DFT results

- Zr2CrIr2CuAl2 (space group P-4m2), neutral Ir vacancy (site 2 of 2), 32-atom cell, from the pure elements: PET-OMat-S (machine-learned potential) formation energy 2.50 eV
- ZrTiIr<sub>2</sub>Co<sub>2</sub>Zn<sub>2</sub> (space group P-4m2, No. 115), neutral zinc vacancy (V<sub>Zn</sub>) (site 2 of 2), 32-atom cell, from the pure elements: r2SCAN formation energy 2.67 eV
- Mg<sub>2</sub>Cd<sub>2</sub>HgTe<sub>5</sub> (space group C2, No. 5), neutral antisite tellurium on the cadmium sublattice (Te<sub>Cd</sub>), 30-atom cell, from the pure elements: MACE-MPA-0 (machine-learned potential) formation energy 2.01 eV
- SrIr<sub>2</sub>Si<sub>2</sub> (space group I4/mmm, No. 139), neutral antisite silicon on the iridium sublattice (Si<sub>Ir</sub>), 45-atom cell, from the pure elements: r2SCAN formation energy 2.98 eV
- Ba<sub>2</sub>Ca<sub>2</sub>As<sub>2</sub>O (space group I4/mmm, No. 139), neutral calcium vacancy (V<sub>Ca</sub>), 35-atom cell, from the pure elements: HSE06 (remark: doubtful: it includes the strain energy of another functional's geometry) formation energy 4.80 eV
- PtAuGa<sub>2</sub> (space group P-3m1, No. 164), neutral hydrogen interstitial defect (H<sub>i</sub>), 36-atom cell, from the pure elements: PBEsol formation energy 0.59 eV
- Cd<sub>3</sub>Zn<sub>3</sub>Se<sub>5</sub>Te (space group Cm, No. 8), neutral antisite tellurium on the selenium sublattice (Te<sub>Se</sub>) (site 2 of 5), 36-atom cell, from the pure elements: PET-OMat-S (machine-learned potential) formation energy 0.58 eV
- Pt5S4Se6 (space group P-3m1), neutral S vacancy (site 2 of 2), 45-atom cell, from the pure elements: r2SCAN+D3(BJ) formation energy 2.21 eV